Calculated properties

- Al (100) (space group Fm$\bar{3}$m, no. 225), without surface reconstruction: RPBE on rescaled PBEsol geometries (remark: not checked against measurements) surface energy 0.87 J/m^2 [experimental value: Al (Fm-3m): mean surface energy = 1.14 J/m² (at 23-32% of melting temperature, possibly oxidized surface, void annealing)]
- dried amorphous SiO2, with strained, exposed Si and 1.4 free OH per nm², reaction O-H* + SiMe3(NMe2) → O-SiMe3* + HNMe2 (first ligand exchange), cell cross-section 1.45 nm² parallel to the surface: r2SCAN+rVV10 (remark: one patch of a glass that a learned potential made) q$_{Bader}$ of the reacting O atom at the TS -1.61 e, q$_{Bader}$ of the reacting H atom at the TS 0.47 e, q$_{Bader}$ of the reacting Si atom at the TS 2.98 e, q$_{Bader}$ of the reacting N atom at the TS -1.32 e
- gas-phase reaction WO2Cl2 + H2O → WO2Cl(OH) + HCl: ωB97M(2)//PBE0-D3(BJ) (remark: not checked against measurements; the barrier from the reactants' complex may be much higher) one-step activation enthalpy at 298 K relative to the separated reactants 41.3 kJ mol⁻¹
- amorphous Al$_2$O$_3$ film surface with an areal OH density of 7.2/nm², MoO2Br2 adsorbed on a full inhibitor layer of (dimethylamino)trimethylsilane (bound by SiMe3(NMe2) + H* → SiC3H9* + C2H7N; 2.7 per nm²), less one molecule per cell,, cell footprint 1.11 nm²: r2SCAN+rVV10 (remark: one patch of a glass that a learned potential made; the slab has a lower form) shortest distance from the molecule's O to the surface's H 1.71 angstrom, shortest distance from the molecule's Mo to the surface's O 2.13 angstrom, precursor Mo height above the top non-hydrogen atom of the undisturbed layer -1.7 angstrom, adsorbate net charge from Bader analysis -0.15 e
- Zr$_5$Sn$_3$P (space group P6$_3$/mcm, no. 193), relaxed using the r2SCAN functional: r2SCAN + spin-orbit coupling ρλ along the a axis at constant λ 32.9 ×10⁻¹⁶ Ω m², ρλ along the c axis at constant λ 17.6 ×10⁻¹⁶ Ω m², ratio λ/⟨σ⟩ of mean free path to direction-averaged conductivity (constant λ) 25.5 ×10⁻¹⁶ Ω m²
- bixbyite In$_2$O$_3$, pair made of hydrogen in an interstitial position and substitutional aluminum on the indium site (H$_\text{i}$–Al$_\text{In}$), charge +1, C1 symmetry, local vibrational mode: the 3rd highest of 4, a bend or wag of H across its bond to O: HSE06 at r2SCAN's lattice vibrational frequency in the harmonic approximation 849 cm-1
- a-Si$_3$N$_4$ with an areal density of 4.3 per nm² for NH$_2$ and 4.3 per nm² for NH, reaction Ru(tmm)(CO)3 → RuC7H6O3(NH2)* (in which the surface's Si-N bond parts, with what it took from the surface in brackets; Ru(tmm)(CO)3 = tricarbonyl(trimethylenemethane)ruthenium), A = 1.16 nm², P = 10 Pa: transition-state theory on rev-vdW-DF2//r2SCAN+rVV10 (remark: this method missed its lab check on sticking probabilities; its edge-sharing tetrahedra may be unusually reactive; one patch of a glass that a learned potential made; the product can fall back, so it assumes a further step that takes 1 s; the slab has a lower form; with estimated vibrations) log₁₀ of the net reaction rate per surface site (s⁻¹) at 150 °C, side reactions ignored -14.8, log₁₀ of the net reaction rate per surface site (s⁻¹) at 250 °C, side reactions ignored -12.5, log₁₀ of the net reaction rate per surface site (s⁻¹) at 350 °C, side reactions ignored -12.2, log₁₀ of the net reaction rate per surface site (s⁻¹) at 450 °C, side reactions ignored -12.6
- amorphous In-Ga-Zn oxide (In:Ga:Zn = 4:2:3), Zn atom (bonded to 4 O; 3.85 Å from the defect) at an O vacancy (charge +2; the missing O was bonded to 1 In, 1 Ga and 1 Zn; nearest metals Zn at 2.1 Å, Ga at 2.4 Å, In at 2.5 Å, In at 3.0 Å and Zn at 3.0 Å): LAK on r2SCAN geometries (remark: such values missed their lab check; a learned potential made the glass) ⁶⁷Zn NMR quadrupolar coupling parameter C_Q 21.1 MHz
- wurtzite AlN with La on 16.7% of the cation sites, (0001) film at -2% biaxial strain, one quasi-random Al40La8N48 cell, single domain: GGA-PBEsol (remark: not checked against measurements) elastic stiffness C$_{11}$ 283 GPa, elastic stiffness C$_{12}$ 150 GPa, elastic stiffness C$_{13}$ 110 GPa, elastic stiffness C$_{33}$ 314 GPa, elastic stiffness C$_{44}$ 66 GPa
- pseudomorphic Cu on clean MgO(100): r2SCAN+rVV10 (remark: this method missed its lab check on wetting) ΔE per atom for adding monolayer 1 from unstrained bulk metal (< 0 for wetting) 1.81 eV, layer 2 addition energy per atom, relative to the equilibrium bulk metal -0.36 eV, layer 3 addition energy per atom, relative to the equilibrium bulk metal 0.20 eV, energy per unit area to cover the bare substrate with one monolayer taken from the bulk metal 3.29 J/m^2, first-layer binding energy per atom with respect to isolated gas-phase atoms (positive if bound) 2.33 eV
- rutile GeO$_2$, substitutional molybdenum on the germanium site (MoGe), ground-state configuration in each charge state: DD-r2SCAN (remark: the supercell may bias an open shell's anisotropy; not checked against measurements) strain derivative of the defect formation energy, dE_f/dε, for biaxial tension in the (001) plane, q = +1, E$_F$ at the VBM -61 meV/%, slope of defect formation energy vs. tensile strain, uniaxial stress along [100], charge +1, Fermi level at the valence band edge -16 meV/%
- monoclinic HfO2 (space group P21/c), F on O's site next to a vacancy of O, charge -2, spin 1/2, on the O site with 4 Hf at a mean 2.20 Å and the O site with 3 Hf at a mean 2.08 Å, about C1 symmetry, nucleus: Hf with 6 O at 2.06 to 2.27 Å, 3.3 Å from the atom with the most spin: PBEsol on HSE06 geometries (remark: hardly checked against measurements for such a metal; the orbital term is left out, and may be large; the isotropic part lacks core polarization) ¹⁷⁷Hf Fermi contact hyperfine interaction -12.7 MHz, ¹⁷⁷Hf dipolar HFC A$_{dip}$ (A∥ = A$_{iso}$ + 2A_dip) -2.38 MHz
- amorphous ternary oxide containing gallium and zinc in a mole ratio of 1 to 5, O atom (bonded to 1 Ga and 2 Zn; 3.00 Å from the defect) at interstitial H (charge -1; as a hydroxyl; nearest metals Zn at 2.5 Å, Zn at 2.6 Å, Zn at 2.7 Å, Zn at 3.0 Å and Zn at 3.0 Å): HSE06 on r2SCAN geometries (remark: such values missed their lab check; a learned potential made the glass; it may ionize in a larger cell; metals trap two of the electrons, and in HSE06 such forms are almost never as stable as charge +1) C_Q(¹⁷O) 4.92 MHz
- the gas-phase dissociative ionization e⁻ + Y(MeCp)2 → Y(MeCp) + MeCp⁺ + 2 e⁻: PBE0-D3(BJ)//ωB97X-D3(BJ) (remark: not checked against measurements; a ground state's spin is unsure) thermochemical reaction threshold ΔE(0 K) 12.08 eV
- freestanding Hf$_{0.5}$Zr$_{0.5}$O$_2$ membrane with (010) faces and 6 cation layers, derived from the centrosymmetric Pbcn polymorph, orientation given in the axes of a 4.9 × 5.7 × 5.2 Å cell, Hf planes alternating with Zr planes, 2 H$_2$O per surface, in-plane cell area 26 Å²: r2SCAN+rVV10 (remark: not checked against measurements; it may have no barrier to the lower form; sensitive to the arrangement of H; only metastable) mean cation q$_{Bader}$ (cation layer 1 from the higher-E$_{vac}$ face) 2.68 e, mean cation q$_{Bader}$ (cation layer 2 from the higher-E$_{vac}$ face) 2.68 e, mean cation q$_{Bader}$ (cation layer 3 from the higher-E$_{vac}$ face) 2.68 e, mean cation q$_{Bader}$ (cation layer 4 from the higher-E$_{vac}$ face) 2.68 e, mean cation q$_{Bader}$ (cation layer 5 from the higher-E$_{vac}$ face) 2.68 e, mean cation q$_{Bader}$ (cation layer 6 from the higher-E$_{vac}$ face) 2.68 e
- monoclinic ZrO$_2$, oxygen divacancy (VO–VO), charge +1, spin 1/2, on the O site with 4 Zr at a mean 2.21 Å and the O site with 3 Zr at a mean 2.09 Å, about C1 symmetry, nucleus: Zr with 6 O at 2.05 to 2.18 Å, 4.14 Å from the atom with the most spin: PBEsol on HSE06 geometries (remark: not checked against measurements) C$_Q$(⁹¹Zr) -62.4 MHz